Computed values

ScInCl4Br2 (C2, monoclinic) was studied in DFT (LDA), where its m_e* equals 0.86 m0.